Relaxed structures from a DFT study of Hf on Si's site near the interface of HfO2 on Si(001)

They can include metastable forms and reference structures, such as a clean host or a free molecule. Learned potentials proposed many of the starting structures, and made any amorphous part.

A periodic cell (H4Hf40O90Si103, charge -2), relaxed in r2SCAN:
237
Lattice="10.8885 0 0 0 10.8885 0 -0.3885 -0.5417 31.6355" pbc="T T T"
O 1.734 9.523 0.012
O 1.212 4.173 0.26
Si 0.403 10.457 0.338
Si 7.734 8.453 0.513
Si 2.438 3.112 0.579
Si 7.44 3.407 0.644
Si 5.371 10.794 0.559
Si 0.025 5.244 0.661
Si 5.818 5.17 0.706
Si 2.559 8.277 0.725
O 6.825 9.901 0.729
Si 9.664 9.302 1.519
Si 1.265 1.349 1.712
Si 6.314 1.696 1.696
Si 9.322 4.081 1.925
Si 3.974 4.245 1.937
Si 1.191 6.827 1.965
Si 6.73 6.887 1.987
Si 4.002 9.535 2.027
Hf 7.796 10.704 2.703
Si 2.56 0.055 3.236
Si 10.692 2.601 3.17
Si 5.16 2.82 3.347
Si 2.58 5.51 3.301
Si 8.061 5.495 3.333
Si 10.698 8.158 3.278
Si 5.317 8.151 3.383
Si 9.263 1.245 4.49
Si 1.177 4.041 4.529
Si 6.648 4.109 4.644
Si 1.174 9.569 4.595
Si 3.884 1.368 4.667
Si 3.907 6.826 4.698
Si 9.386 6.831 4.7
Si 6.663 9.523 4.728
Si 10.67 0.02 5.942
Si 8.028 2.684 5.926
Si 5.263 0.004 6.011
Si 2.511 2.732 5.986
Si 5.278 5.447 6.026
Si 10.757 5.413 5.966
Si 2.524 8.205 5.992
Si 8.003 8.158 6.053
Si 1.15 1.354 7.327
Si 6.649 1.368 7.342
Si 9.359 4.063 7.307
Si 3.899 4.075 7.363
Si 1.198 6.794 7.355
Si 6.642 6.803 7.386
Si 3.893 9.542 7.359
Si 9.37 9.535 7.369
Si 2.523 0.008 8.682
Si 7.989 -0.003 8.72
Si 5.274 2.706 8.71
Si 10.708 2.724 8.691
Si 2.556 5.444 8.733
Si 8.021 5.43 8.681
Si 5.257 8.168 8.704
Si 10.714 8.152 8.716
Si 6.657 4.096 10.032
Si 3.878 1.342 10.056
Si 9.358 1.372 10.061
Si 1.177 4.066 10.079
Si 3.933 6.801 10.088
Si 9.357 6.776 10.077
Si 1.205 9.521 10.05
Si 6.604 9.519 10.076
Si 5.22 -0.013 11.418
Si 10.747 0.011 11.38
Si 2.538 2.697 11.433
Si 8.012 2.763 11.388
Si 5.305 5.419 11.417
Si 10.727 5.432 11.448
Si 7.945 8.109 11.4
Si 2.56 8.167 11.411
Si 9.35 9.512 12.629
Si 6.569 1.448 12.665
Si 1.189 1.339 12.829
Si 3.941 4.046 12.759
Si 9.366 4.076 12.828
Si 6.624 6.747 12.845
Si 1.253 6.779 12.775
Si 3.88 9.503 12.829
Si 7.978 0.067 13.814
Si 10.69 8.159 13.964
Si 2.658 5.424 14.114
Si 2.533 -0.014 14.215
Si -0.127 2.741 14.194
Si 5.264 2.705 14.154
Si 7.996 5.386 14.225
Si 5.216 8.095 14.166
Si 6.675 9.621 15.157
Si 9.222 1.337 15.312
Si 9.475 6.783 15.417
Si 1.107 9.432 15.44
Si 1.318 4.113 15.535
Si 3.959 1.313 15.588
Si 6.591 4.031 15.618
Si 3.925 6.727 15.665
Si 8.109 8.356 16.404
Si 10.311 -0.277 16.534
Si 5.557 0 16.746
Si 0.341 5.889 16.706
Si 1.979 7.631 16.651
Si 7.671 2.301 16.788
Si 2.916 2.982 16.893
Si 5.149 5.207 17.103
O 9.165 9.499 17.201
O 6.987 7.645 17.315
O 6.626 1.121 17.362
O 4.044 4.017 17.627
O 10.575 0.433 18.013
H 8.371 2.852 17.979
O 5.011 9.891 17.965
H 2.163 8.078 18.053
O -0.026 5.423 18.221
O 2.363 2.354 18.316
O 5.752 5.76 18.537
Hf 5.979 7.999 18.997
Hf 9.206 10.234 19.283
Hf 0.973 1.392 19.425
O 7.708 8.976 19.393
O 1.669 10.301 19.524
O 3.912 7.898 19.559
Hf 3.675 9.998 19.673
O 10.557 2.835 19.773
O 8.562 6.148 19.83
O 8.062 0.898 19.888
O 4.293 1.073 19.923
Hf 10.1 4.855 19.938
O 5.947 3.013 20.023
Hf 3.898 3.182 20.098
O 10.108 8.748 20.275
O 2.46 4.57 20.44
Hf 6.817 4.967 20.414
O 8.481 3.769 20.625
O 5.483 9.758 20.614
O 6.51 7.141 20.741
O 10.472 0.378 20.77
Hf 6.216 0.952 20.757
O 2.047 1.968 21.046
O 4.798 5.077 21.01
Hf 3.323 6.629 21.095
Hf 8.381 7.849 21.154
Hf 9.197 2.013 21.362
Hf 0.847 9.583 21.445
O 0.339 5.269 21.516
O 1.504 7.645 21.532
O 2.936 10.069 21.615
O 7.654 9.857 21.862
O 7.308 1.949 22.195
O 3.994 2.911 22.167
Hf 1.665 3.804 22.244
O 4.41 7.669 22.303
O 9.134 6.328 22.395
O -0.236 2.83 22.546
O 6.885 4.907 22.476
O 5.234 0.5 22.62
Hf 3.199 0.885 22.687
Hf 5.712 9.11 22.702
O 10.181 8.718 22.824
O 3.008 5.455 22.884
Hf 0.159 6.755 22.963
O 1.05 -0.249 23.246
Hf 4.974 4.535 23.151
O 7.415 7.938 23.237
O 9.213 0.77 23.41
O 2.041 2.26 23.659
Hf 8.625 9.745 23.697
O 0.857 5.038 24.041
Hf 7.85 5.976 23.996
Hf 0.208 1.492 24.071
Hf 6.81 1.476 24.115
O 1.635 7.741 24.286
O 5.81 3.169 24.363
O 6.689 10.357 24.355
O 3.31 -0.211 24.462
O 5.751 5.954 24.481
O 4.977 8.597 24.706
O 9.943 6.636 24.817
Hf 2.592 6.016 24.916
O 3.64 4.277 25.011
O 8.544 4.396 25.249
Hf 1.644 9.593 25.21
O 0.27 2.872 25.533
O 5.221 1.277 25.69
O 8.82 9.604 25.695
O 0.747 0.426 25.772
O 8.002 1.521 25.792
Hf 10.538 4.813 25.771
O 7.675 7.03 25.809
Hf 4.741 10.252 25.885
Hf 5.696 7.239 26.021
Hf 4.439 3.025 26.262
O 3.692 6.847 26.412
O 1.44 5.683 26.543
Hf 9.43 7.764 26.544
O 0.33 8.748 26.614
O 3.015 9.513 26.755
Hf 7.867 3.263 26.945
O 5.983 4.105 26.901
O 6.196 9.159 26.996
Hf 8.04 -0.16 27.327
Hf 0.54 1.832 27.341
O 2.626 2.649 27.313
O 9.856 3.41 27.397
O 9.944 6.009 27.526
O 9.846 0.522 27.835
O 4.524 0.216 28.025
O 7.147 1.648 28.092
Hf 2.499 6.691 28.121
O 6.164 6.689 28.051
O 8.962 8.896 28.188
O 1.47 0.216 28.513
O 3.781 5.178 28.505
Hf -0.065 9.715 28.648
O 7.841 4.308 28.77
Hf 3.07 9.894 28.822
O 4.835 2.888 28.946
Hf 5.884 4.848 28.91
O 1.559 8.431 28.912
Hf 10.294 4.664 29.038
O 4.124 8.142 28.969
Hf 6.118 8.453 29.039
O 0.66 2.971 29.07
Hf 2.648 3.556 29.148
O 1.365 5.362 29.206
O 6.969 10.334 29.158
Hf 5.698 1.079 29.346
O 10.346 10.239 30.489
O 4.57 -0.5 30.555
O 7.026 7.606 30.582
O 2.812 2.38 30.779
H 7.275 2.485 30.814
O 5.262 5.069 30.782
O 9.848 5.167 30.89
H 2.871 6.979 31.279

A periodic cell (H4Hf40O90Si103, charge -2), relaxed in r2SCAN:
237
Lattice="10.8885 0 0 0 10.8885 0 -0.3885 -0.5417 31.6355" pbc="T T T"
O 1.527 9.369 0.058
O 1.169 4.097 0.28
Si 7.585 8.309 0.316
Si 0.25 10.373 0.35
Si 5.21 10.595 0.351
Si 2.395 3.04 0.576
Si 7.362 3.16 0.714
Si 5.79 5.005 0.739
Si 10.836 5.116 0.679
Si 2.429 8.153 0.703
Si 9.406 9.306 1.493
Si 1.216 1.249 1.699
Si 6.194 1.378 1.661
Si 6.681 6.802 1.92
Si 3.921 9.426 1.944
Si 9.255 3.936 1.957
Si 3.931 4.148 1.951
Si 1.101 6.725 1.978
Hf 8.385 0.501 2.697
Si 2.568 0.005 3.201
Si 10.693 2.521 3.204
Si 10.621 8.156 3.209
Si 5.165 2.703 3.302
Si 2.578 5.485 3.304
Si 8.059 5.469 3.3
Si 5.381 8.199 3.304
Si 6.871 9.738 4.401
Si 1.164 9.533 4.545
Si 1.174 4.019 4.556
Si 6.643 4.072 4.592
Si 3.953 6.85 4.641
Si 3.88 1.317 4.662
Si 9.365 6.83 4.676
Si 9.396 1.344 4.871
Si 5.375 -0.019 5.888
Si 10.759 5.436 5.949
Si 2.551 8.198 5.941
Si 7.99 8.268 5.912
Si 2.536 2.709 5.978
Si 8.012 2.791 6.031
Si 5.291 5.449 5.97
Si 10.796 -0.043 6.052
Si 6.651 1.359 7.329
Si 3.919 4.083 7.328
Si 1.231 6.799 7.322
Si 6.669 6.862 7.282
Si 3.966 9.549 7.269
Si 1.23 1.355 7.376
Si 9.39 4.135 7.352
Si 9.37 9.509 7.362
Si 5.278 8.167 8.65
Si 2.628 0.004 8.658
Si 8.013 0.002 8.698
Si 5.289 2.719 8.682
Si 10.731 2.731 8.682
Si 2.578 5.444 8.699
Si 8.036 5.517 8.65
Si 10.742 8.147 8.691
Si 9.376 1.378 10.044
Si 6.68 4.133 9.983
Si 1.253 9.533 10.004
Si 6.622 9.523 10.043
Si 3.923 1.355 10.057
Si 1.203 4.078 10.063
Si 3.955 6.807 10.051
Si 9.382 6.803 10.076
Si -0.104 0.018 11.341
Si 8.03 2.791 11.35
Si 5.255 -0.006 11.405
Si 2.563 2.706 11.415
Si -0.14 5.44 11.429
Si 5.324 5.431 11.386
Si 7.969 8.134 11.384
Si 2.585 8.173 11.378
Si 6.604 1.464 12.641
Si 9.382 9.532 12.607
Si 3.965 4.058 12.739
Si 1.213 1.345 12.805
Si 9.384 4.087 12.807
Si 1.278 6.787 12.75
Si 6.648 6.756 12.818
Si 3.9 9.512 12.804
Si 8.015 0.084 13.798
Si 10.71 8.169 13.945
Si 5.285 2.714 14.134
Si 2.679 5.432 14.096
Si 5.238 8.106 14.143
Si 2.555 -0.007 14.193
Si -0.107 2.751 14.172
Si 8.015 5.394 14.205
Si 6.698 9.634 15.136
Si 9.248 1.352 15.305
Si 9.492 6.793 15.401
Si 1.126 9.444 15.423
Si 1.337 4.122 15.519
Si 3.975 1.322 15.571
Si 6.609 4.042 15.602
Si 3.945 6.739 15.645
Si 8.127 8.368 16.394
Si 10.332 -0.268 16.528
Si 1.999 7.64 16.637
Si 5.57 0.005 16.735
Si 0.358 5.895 16.699
Si 7.687 2.313 16.778
Si 2.93 2.989 16.886
Si 5.163 5.215 17.092
O 9.187 9.506 17.195
O 6.641 1.13 17.341
O 7.006 7.668 17.312
O 4.057 4.028 17.606
O 10.598 0.438 18.008
H 8.381 2.862 17.972
H 2.186 8.085 18.038
O 5.025 9.899 17.958
O -0.012 5.438 18.216
O 2.374 2.358 18.305
O 5.765 5.77 18.525
Hf 5.988 8.009 18.995
Hf 9.23 10.235 19.279
Hf 0.992 1.401 19.427
O 7.719 8.989 19.403
O 1.677 10.303 19.529
O 3.918 7.894 19.567
Hf 3.683 9.999 19.675
O 10.577 2.846 19.769
O 8.582 6.162 19.843
O 8.081 0.896 19.872
O 4.312 1.071 19.92
Hf 10.119 4.868 19.94
O 5.961 3.017 20.021
Hf 3.919 3.181 20.133
O 10.113 8.754 20.295
Hf 6.824 4.973 20.41
O 2.47 4.571 20.46
O 8.497 3.781 20.616
O 5.487 9.75 20.614
Hf 6.236 0.928 20.749
O 6.517 7.144 20.73
O 10.486 0.386 20.766
O 4.808 5.073 21.018
O 2.069 1.975 21.05
Hf 3.336 6.625 21.113
Hf 8.379 7.856 21.161
Hf 9.209 2.022 21.349
O 0.342 5.28 21.531
Hf 0.858 9.589 21.454
O 1.516 7.652 21.56
O 2.952 10.075 21.615
O 7.628 9.889 21.886
O 7.32 1.949 22.167
O 4.022 2.902 22.195
Hf 1.667 3.811 22.258
O 4.42 7.67 22.311
O 9.14 6.354 22.414
O -0.231 2.831 22.543
O 6.897 4.95 22.465
O 5.247 0.501 22.623
Hf 3.204 0.888 22.703
Hf 5.7 9.12 22.727
O 3.029 5.437 22.916
O 10.186 8.74 22.853
Hf 0.164 6.766 22.987
O 1.064 -0.239 23.241
Hf 5.011 4.529 23.183
O 7.41 7.956 23.24
O 9.21 0.773 23.413
O 2.04 2.265 23.663
Hf 8.617 9.753 23.712
Hf 7.838 5.996 24.005
Hf 0.207 1.49 24.07
Hf 6.795 1.489 24.081
O 0.86 5.041 24.055
O 5.971 3.237 24.35
O 1.647 7.723 24.321
O 6.654 10.357 24.408
O 3.307 -0.237 24.453
O 5.733 5.977 24.494
O 4.963 8.585 24.726
O 9.938 6.649 24.834
Hf 2.611 5.984 24.944
O 3.667 4.235 25.079
O 8.544 4.412 25.232
Hf 1.649 9.583 25.221
O 0.25 2.868 25.53
O 5.132 1.339 25.595
O 8.808 9.607 25.707
O 0.731 0.416 25.773
O 7.975 1.503 25.78
Hf 10.526 4.813 25.776
O 7.655 7.036 25.824
Hf 4.769 10.271 25.864
Hf 5.676 7.249 26.066
Hf 4.38 2.991 26.401
O 3.677 6.82 26.465
O 1.426 5.669 26.558
Hf 9.408 7.764 26.56
O 0.317 8.741 26.65
O 3.034 9.487 26.73
Hf 7.82 3.26 26.876
O 5.958 4.134 26.905
O 6.19 9.164 27.046
Hf 7.998 -0.169 27.332
Hf 0.487 1.827 27.346
O 2.522 2.68 27.347
O 9.804 3.392 27.368
O 9.903 5.999 27.523
O 9.808 0.509 27.845
O 4.491 0.281 27.924
O 7.09 1.656 28.055
Hf 2.431 6.674 28.143
O 6.116 6.684 28.071
O 8.917 8.901 28.203
O 1.44 0.216 28.502
O 3.72 5.224 28.639
Hf -0.076 9.717 28.648
O 4.748 2.904 28.8
O 7.843 4.293 28.753
Hf 3.082 9.906 28.779
Hf 5.882 4.856 28.9
O 1.583 8.445 28.933
Hf 10.148 4.629 29.036
O 0.556 2.963 29.094
O 4.211 8.239 29.081
Hf 2.533 3.59 29.177
O 1.255 5.361 29.198
Hf 6.217 8.42 29.158
O 6.893 10.367 29.195
Hf 5.619 1.11 29.292
O 7.356 7.264 30.411
O 4.285 -0.247 30.508
O 10.288 10.221 30.488
O 2.78 2.4 30.774
O 5.328 4.869 30.804
H 7.244 2.354 30.862
O 9.766 5.06 30.929
H 2.738 6.896 31.227
O 5.984 8.932 31.502

A periodic cell (H4Hf40O90Si103, charge -1, net moment 1 μB), relaxed in r2SCAN:
237
Lattice="10.8885 0 0 0 10.8885 0 -0.3885 -0.5417 31.6355" pbc="T T T"
O 1.752 9.536 0
O 1.224 4.176 0.255
Si 0.409 10.452 0.334
Si 7.741 8.451 0.5
Si 2.447 3.11 0.57
Si 7.442 3.41 0.625
Si 5.378 10.791 0.551
Si 0.033 5.244 0.659
Si 5.816 5.168 0.697
Si 2.565 8.281 0.708
O 6.83 9.898 0.707
Si 9.67 9.29 1.497
Si 1.267 1.348 1.7
Si 6.321 1.695 1.672
Si 9.325 4.076 1.911
Si 3.98 4.241 1.93
Si 1.197 6.832 1.953
Si 6.731 6.887 1.972
Si 4.007 9.531 2.015
Hf 7.809 10.704 2.675
Si 2.563 0.051 3.219
Si 10.693 2.596 3.156
Si 5.167 2.811 3.328
Si 2.583 5.51 3.285
Si 8.062 5.491 3.313
Si 10.698 8.158 3.262
Si 5.319 8.145 3.368
Si 9.267 1.24 4.474
Si 1.178 4.04 4.507
Si 3.891 1.363 4.647
Si 6.652 4.104 4.623
Si 1.175 9.568 4.575
Si 3.908 6.823 4.679
Si 9.387 6.828 4.678
Si 6.666 9.52 4.702
Si 10.673 0.02 5.922
Si 8.032 2.682 5.903
Si 10.758 5.411 5.943
Si 5.269 -0.003 5.988
Si 2.514 2.73 5.959
Si 5.28 5.442 6.001
Si 2.525 8.203 5.97
Si 8.003 8.157 6.028
Si 1.155 1.353 7.302
Si 6.649 1.367 7.316
Si 3.9 4.071 7.336
Si 9.359 4.062 7.283
Si 1.198 6.793 7.329
Si 3.895 9.541 7.333
Si 9.372 9.533 7.342
Si 6.643 6.8 7.358
Si 2.529 0.008 8.659
Si 7.991 -0.006 8.695
Si 5.275 2.705 8.686
Si 10.71 2.723 8.664
Si 2.556 5.441 8.707
Si 8.018 5.426 8.657
Si 5.257 8.165 8.678
Si 10.712 8.15 8.692
Si 3.882 1.342 10.035
Si 9.362 1.371 10.033
Si 6.655 4.092 10.011
Si 9.352 6.774 10.049
Si 1.205 9.521 10.022
Si 6.605 9.516 10.048
Si 1.177 4.064 10.054
Si 3.933 6.8 10.061
Si -0.14 0.01 11.363
Si 5.222 -0.017 11.404
Si 2.538 2.697 11.417
Si 8.014 2.759 11.371
Si 5.303 5.417 11.4
Si 10.72 5.427 11.427
Si 7.942 8.107 11.385
Si 2.56 8.17 11.39
Si 9.348 9.513 12.61
Si 6.577 1.442 12.651
Si 3.933 4.053 12.746
Si 1.239 6.788 12.746
Si 1.189 1.34 12.814
Si 9.362 4.074 12.813
Si 6.619 6.746 12.83
Si 3.879 9.501 12.813
Si 7.981 0.061 13.831
Si 10.685 8.164 13.976
Si 2.643 5.432 14.115
Si 2.536 -0.016 14.213
Si -0.131 2.74 14.189
Si 5.265 2.711 14.152
Si 7.991 5.383 14.223
Si 5.212 8.098 14.165
Si 6.678 9.607 15.167
Si 9.234 1.334 15.322
Si 9.466 6.776 15.425
Si 1.309 4.106 15.532
Si 1.115 9.431 15.451
Si 3.959 1.315 15.582
Si 6.592 4.033 15.625
Si 3.916 6.737 15.665
Si 8.104 8.346 16.441
Si 10.313 -0.283 16.567
Si 0.333 5.876 16.73
Si 1.974 7.63 16.682
Si 5.551 -0.004 16.761
Si 7.676 2.303 16.808
Si 2.908 2.974 16.903
Si 5.14 5.21 17.118
O 9.166 9.491 17.211
O 6.963 7.642 17.323
O 6.631 1.117 17.352
O 4.031 4.021 17.604
O 10.564 0.432 18.033
H 8.371 2.848 18.001
O 4.999 9.892 17.966
H 2.14 8.058 18.088
O -0.022 5.419 18.24
O 2.346 2.34 18.306
O 5.733 5.76 18.547
Hf 5.971 7.997 19.032
Hf 9.203 10.234 19.317
O 7.71 8.968 19.394
Hf 0.974 1.396 19.455
O 1.665 10.299 19.529
O 3.906 7.897 19.567
Hf 3.671 10.002 19.696
O 10.553 2.836 19.779
O 8.557 6.139 19.831
O 8.06 0.904 19.895
O 4.302 1.071 19.92
O 5.956 3.013 20.03
Hf 10.096 4.853 19.969
Hf 3.91 3.18 20.153
O 10.11 8.742 20.289
Hf 6.821 4.958 20.444
O 2.465 4.566 20.456
O 5.49 9.747 20.613
O 8.486 3.768 20.657
O 10.471 0.376 20.786
Hf 6.217 0.941 20.774
O 6.511 7.133 20.756
O 4.802 5.068 21.033
O 2.057 1.97 21.059
Hf 3.325 6.626 21.119
Hf 8.383 7.847 21.172
Hf 9.195 2.007 21.39
O 0.344 5.274 21.531
O 1.51 7.644 21.546
Hf 0.848 9.578 21.464
O 2.938 10.068 21.624
O 7.666 9.858 21.858
O 7.302 1.942 22.209
O 4.009 2.897 22.196
Hf 1.662 3.809 22.268
O 4.412 7.674 22.313
O 9.136 6.329 22.399
O 6.891 4.904 22.495
O 5.228 0.481 22.626
O -0.234 2.833 22.554
Hf 3.193 0.875 22.72
Hf 5.715 9.112 22.723
O 10.19 8.722 22.836
O 3.015 5.449 22.903
Hf 0.162 6.759 22.982
Hf 4.982 4.532 23.187
O 7.423 7.945 23.242
O 1.06 -0.239 23.251
O 9.22 0.775 23.409
O 2.039 2.267 23.672
Hf 8.629 9.751 23.708
Hf 7.855 5.979 24.011
Hf 0.209 1.495 24.088
Hf 6.809 1.481 24.136
O 0.858 5.038 24.051
O 1.637 7.74 24.298
O 5.831 3.179 24.387
O 6.701 10.36 24.357
O 3.304 -0.208 24.483
O 5.752 5.968 24.486
O 4.98 8.612 24.715
O 9.94 6.64 24.824
Hf 2.597 6.012 24.934
O 3.651 4.277 25.045
Hf 1.638 9.589 25.231
O 8.549 4.401 25.255
O 0.268 2.875 25.543
O 5.214 1.285 25.703
O 8.826 9.61 25.701
O 0.74 0.425 25.781
O 8.009 1.525 25.798
Hf 10.539 4.816 25.782
O 7.673 7.036 25.816
Hf 4.73 10.26 25.909
Hf 5.695 7.249 26.03
Hf 4.443 3.028 26.316
O 3.691 6.861 26.417
O 1.438 5.687 26.553
Hf 9.426 7.767 26.558
O 0.327 8.746 26.625
O 3.007 9.515 26.77
O 5.999 4.134 26.899
Hf 7.869 3.271 26.952
O 6.196 9.169 27.003
Hf 8.038 -0.154 27.334
O 2.607 2.652 27.322
Hf 0.538 1.836 27.354
O 9.857 3.418 27.405
O 9.942 6.014 27.533
O 9.841 0.528 27.846
O 4.516 0.213 28.032
O 7.138 1.655 28.091
Hf 2.499 6.701 28.129
O 6.161 6.705 28.056
O 8.954 8.903 28.194
O 1.466 0.22 28.523
O 3.779 5.181 28.495
Hf -0.071 9.721 28.654
O 7.842 4.315 28.779
Hf 3.06 9.896 28.844
O 4.823 2.89 28.88
Hf 5.887 4.866 28.902
O 1.552 8.437 28.921
Hf 10.292 4.67 29.046
O 4.115 8.142 28.973
Hf 6.109 8.469 29.049
O 0.654 2.977 29.082
Hf 2.64 3.567 29.151
O 1.365 5.37 29.214
O 6.963 10.349 29.166
Hf 5.691 1.088 29.345
O 4.566 -0.509 30.55
O 10.34 10.244 30.493
O 7.019 7.591 30.573
O 2.829 2.381 30.773
H 7.276 2.501 30.793
O 5.237 5.048 30.772
O 9.847 5.172 30.897
H 2.873 6.976 31.265

A periodic cell (H4Hf40O90Si103, charge -1, net moment 1 μB), relaxed in r2SCAN:
237
Lattice="10.8885 0 0 0 10.8885 0 -0.3885 -0.5417 31.6355" pbc="T T T"
O 1.515 9.382 0.075
O 1.161 4.1 0.286
Si 7.578 8.3 0.308
Si 0.235 10.382 0.348
Si 5.221 10.603 0.345
Si 2.389 3.046 0.567
Si 7.378 3.168 0.714
Si 5.791 5.003 0.733
Si 10.837 5.133 0.671
Si 2.431 8.166 0.695
Si 9.404 9.278 1.491
Si 1.209 1.26 1.697
Si 6.212 1.379 1.663
Si 3.933 4.142 1.942
Si 6.677 6.8 1.916
Si 3.923 9.44 1.936
Si 9.263 3.959 1.96
Si 1.114 6.731 1.97
Hf 8.391 0.47 2.692
Si 2.561 0.009 3.197
Si 10.705 2.556 3.216
Si 10.631 8.153 3.208
Si 5.168 2.704 3.297
Si 2.592 5.49 3.295
Si 8.055 5.475 3.303
Si 5.382 8.207 3.294
Si 6.868 9.739 4.4
Si 1.165 9.534 4.542
Si 1.194 4.032 4.554
Si 6.64 4.073 4.588
Si 3.962 6.856 4.633
Si 3.882 1.319 4.652
Si 9.372 6.829 4.67
Si 9.408 1.352 4.851
Si 5.373 -0.017 5.884
Si 10.764 5.435 5.945
Si 2.554 8.198 5.937
Si 7.996 8.267 5.906
Si 10.799 -0.039 6.046
Si 2.544 2.713 5.975
Si 8.011 2.789 6.022
Si 5.293 5.45 5.967
Si 6.651 1.359 7.323
Si 3.924 4.085 7.327
Si 9.392 4.133 7.343
Si 1.232 6.8 7.318
Si 6.672 6.862 7.276
Si 3.967 9.549 7.264
Si 1.233 1.36 7.368
Si 9.373 9.512 7.354
Si 8.037 5.516 8.646
Si 5.281 8.169 8.644
Si 2.628 0.006 8.655
Si 8.013 0.002 8.693
Si 5.294 2.721 8.682
Si 10.734 2.733 8.677
Si 2.578 5.445 8.698
Si 10.743 8.149 8.687
Si 9.38 1.38 10.035
Si 6.683 4.133 9.981
Si 3.958 6.809 10.045
Si 1.253 9.533 9.998
Si 6.623 9.521 10.037
Si 3.926 1.357 10.052
Si 1.204 4.077 10.059
Si 9.384 6.803 10.069
Si -0.103 0.019 11.339
Si 8.034 2.789 11.348
Si 5.258 -0.007 11.403
Si 2.564 2.707 11.414
Si 5.325 5.431 11.384
Si 10.747 5.439 11.426
Si 7.967 8.132 11.383
Si 2.587 8.175 11.375
Si 6.606 1.463 12.638
Si 9.381 9.533 12.601
Si 3.962 4.062 12.736
Si 1.273 6.793 12.743
Si 1.212 1.348 12.804
Si 9.384 4.086 12.805
Si 6.645 6.757 12.817
Si 3.902 9.512 12.801
Si 8.014 0.083 13.806
Si 10.709 8.172 13.951
Si 5.287 2.718 14.135
Si 2.674 5.437 14.1
Si 5.236 8.107 14.146
Si 2.557 -0.007 14.195
Si -0.109 2.75 14.174
Si 8.013 5.394 14.207
Si 6.699 9.629 15.141
Si 9.252 1.35 15.31
Si 9.488 6.791 15.405
Si 1.131 9.442 15.428
Si 1.333 4.119 15.519
Si 3.976 1.325 15.569
Si 6.609 4.043 15.607
Si 3.942 6.745 15.648
Si 8.123 8.363 16.411
Si 10.333 -0.27 16.543
Si 5.568 0.004 16.742
Si 0.354 5.892 16.71
Si 1.997 7.641 16.652
Si 7.69 2.313 16.789
Si 2.926 2.985 16.891
Si 5.159 5.218 17.099
O 9.186 9.503 17.196
O 6.644 1.128 17.339
O 6.993 7.665 17.314
O 4.05 4.032 17.594
O 10.593 0.439 18.015
H 8.381 2.861 17.983
O 5.017 9.9 17.956
H 2.174 8.081 18.055
O -0.01 5.434 18.222
O 2.369 2.35 18.301
O 5.757 5.769 18.529
Hf 5.983 8.007 19.011
Hf 9.228 10.235 19.291
Hf 0.992 1.402 19.439
O 7.72 8.986 19.4
O 1.673 10.301 19.527
O 3.914 7.892 19.565
Hf 3.678 9.999 19.682
O 10.573 2.845 19.772
O 8.577 6.157 19.84
O 8.079 0.898 19.874
O 4.314 1.068 19.921
O 5.964 3.015 20.019
Hf 10.115 4.865 19.95
Hf 3.923 3.177 20.152
O 10.114 8.75 20.294
Hf 6.825 4.966 20.421
O 2.471 4.566 20.464
O 8.497 3.778 20.629
O 5.488 9.742 20.61
O 6.517 7.14 20.738
O 10.484 0.384 20.771
Hf 6.235 0.921 20.754
O 4.808 5.068 21.025
O 2.072 1.972 21.056
Hf 3.332 6.621 21.116
Hf 8.383 7.853 21.164
Hf 9.205 2.017 21.361
O 0.344 5.278 21.533
Hf 0.856 9.584 21.458
O 1.515 7.649 21.561
O 2.949 10.072 21.617
O 7.631 9.887 21.881
O 7.312 1.946 22.172
O 4.028 2.893 22.204
Hf 1.665 3.81 22.265
O 4.417 7.668 22.31
O 9.138 6.347 22.41
O -0.231 2.83 22.546
O 6.897 4.94 22.473
O 5.244 0.489 22.624
Hf 3.201 0.88 22.711
Hf 5.701 9.112 22.727
O 10.183 8.736 22.849
O 3.028 5.437 22.916
Hf 0.163 6.764 22.988
O 1.061 -0.242 23.244
Hf 5.009 4.527 23.19
O 7.413 7.955 23.24
O 9.21 0.773 23.408
O 2.039 2.262 23.667
Hf 8.616 9.753 23.712
Hf 7.839 5.994 24.005
Hf 0.206 1.488 24.073
Hf 6.789 1.486 24.085
O 0.86 5.039 24.055
O 1.641 7.724 24.323
O 5.962 3.234 24.368
O 6.658 10.354 24.408
O 3.301 -0.242 24.459
O 5.733 5.976 24.493
O 4.963 8.583 24.723
O 9.936 6.647 24.833
Hf 2.609 5.987 24.943
O 3.663 4.238 25.074
O 8.544 4.41 25.231
Hf 1.644 9.581 25.226
O 0.25 2.866 25.532
O 5.131 1.329 25.592
O 8.816 9.606 25.706
O 0.727 0.413 25.777
O 7.978 1.502 25.778
Hf 10.525 4.811 25.774
O 7.654 7.034 25.824
Hf 4.767 10.265 25.864
Hf 5.675 7.246 26.062
Hf 4.383 2.991 26.386
O 3.675 6.82 26.465
O 1.424 5.668 26.558
Hf 9.405 7.761 26.56
O 0.319 8.736 26.663
O 3.033 9.481 26.735
Hf 7.819 3.261 26.872
O 5.956 4.136 26.906
O 6.192 9.163 27.043
Hf 8 -0.167 27.327
Hf 0.487 1.826 27.346
O 2.525 2.681 27.34
O 9.802 3.39 27.368
O 9.902 5.996 27.521
O 9.808 0.506 27.847
O 4.488 0.282 27.92
O 7.089 1.658 28.049
Hf 2.421 6.673 28.138
O 6.116 6.684 28.065
O 8.912 8.899 28.203
O 1.437 0.214 28.507
O 3.717 5.232 28.642
Hf -0.078 9.714 28.646
O 4.746 2.908 28.803
O 7.841 4.293 28.753
Hf 3.082 9.905 28.777
Hf 5.881 4.858 28.894
O 1.586 8.445 28.946
Hf 10.144 4.628 29.031
O 0.558 2.965 29.093
O 4.226 8.254 29.093
Hf 6.227 8.422 29.143
Hf 2.535 3.592 29.167
O 1.251 5.36 29.197
O 6.893 10.371 29.193
Hf 5.616 1.111 29.278
O 7.352 7.257 30.408
O 4.289 -0.231 30.515
O 10.271 10.223 30.49
O 2.775 2.404 30.771
O 5.327 4.869 30.803
H 7.288 2.353 30.876
O 9.762 5.073 30.927
H 2.735 6.916 31.214
O 5.995 8.939 31.514
